compound & symmetry & system & method & remark & result \\
\hline
Sn4NiDy & Cmmm & - & r²SCAN & - & formation energy -0.27 eV/atom \\
CaSiTeO$_6$ & No. 149 & temperature: 300 & HSE06 & - & phonon thermal conductivity in the direction of highest conductivity at room temperature from HSE06 Boltzmann transport calculations 17.60 W/m·K; HSE06-BTE average κ$_{lat}$ at room temperature with no isotope scattering 14.03 W/m·K; four-phonon scattering rate normalized to the total rate for heat-carrying phonons at room temperature (BTE at the HSE06 level) 3.5 %; Λ$_{50}$ at room temperature (phonon BTE, HSE06) 44.1 nm; κ$_{ph}$(300 K) along a from HSE06 Boltzmann transport calculations 17.60 W/m·K; lattice contribution to the thermal conductivity along b at room temperature (Boltzmann transport, HSE06 hybrid functional) 17.60 W/m·K \\
Sc2TiO5 & Cmc21 & - & r²SCAN & without LO-TO splitting & top zone-centre optical mode 746 1/cm \\
Be$_3$PoTe$_2$ & No. 44 & - & Boltzmann equation in r2SCAN+rVV10 & - & relative coherence contribution to the lattice thermal conductivity at room temperature (BTE, r2SCAN) 0.17 %; lattice thermal conductivity anisotropy ratio κ$_{max}$/κ$_{min}$ at room temperature (BTE, r2SCAN) 1.49; lattice thermal conductivity along the least conductive direction at room temperature (BTE, r2SCAN) 30.26 W/m·K; mean fractional phonon linewidth at room temperature from r²SCAN Boltzmann transport calculations 0.30 %; isotropically averaged lattice contribution to the thermal conductivity at room temperature (vdW-corrected r2SCAN) 35.7 W/m·K \\